Calculated properties

Within r2SCAN, VScAs₂Te₂ [Imm2] is found to have a volume of 21.8 Å³ per atom.
Within r2SCAN, Sn₄RhMn [I422] is found to have a magnetic moment of 0.00 μB per atom.
nickel(II) perrhenate (NiRe₂O₈) [P3̄m1] was studied in HSE06, where its calculated least direct gap equals 4.96 eV.
Within r2SCAN, NiFe₃Ti₂ [P6₃/mmc] is found to have a largest atomic moment of 2.47 μB, a magnetisation of 0.74 T and a size of the spin polarisation at Fermi level of 48 %.
Within r2SCAN, Rb2Ag7 [P-3m1] is found to have a formation energy of 0.13 eV per atom.
CmPt [Pnma] was studied in PBEsol, where its energy to lift an f electron into the empty bands, in the Hubbard-I limit equals 3.2 eV.
Within PBE, wurtzite zinc monoxide is found to have a bulk modulus of 129 GPa. As measured, ZnO (P63mc) has a bulk modulus of 139.4 GPa (wurtzite).
BeRbP [P6₃/mmc] was studied in LAK, where its formation energy equals -0.50 eV per atom.
Within LDA, CrBeZn₂N₄ [I4̄] (compare: mixture) is found to have a volume in LDA of 9.70 Å³ per atom and a formation energy in LDA of -0.590 eV per atom.
Ba3Pt3F16 [P-1] was studied in G0W0 from HSE06, where its least direct gap by G0W0 from HSE06 equals 5.56 eV and its excess of the least direct gap over the band gap by G0W0 from HSE06 equals 0.04 eV.
copper dichloride (CuCl₂) [Pnnm] was studied in LDA+U, by the generalised Bloch theorem, where its gain of a spin spiral over the lowest collinear order, by the generalised Bloch theorem equals 1.3 meV per magnetic atom and its period of the spin spiral, by the generalised Bloch theorem equals 15.0 Å.
Within PBEsol, guyanaite (chromium(III) oxyhydroxide) [Pmn2₁] is found to have a largest atomic moment of 2.25 μB, a magnetisation of 0.00 T and a lead of parallel spins over the best other order of -46 meV per magnetic atom.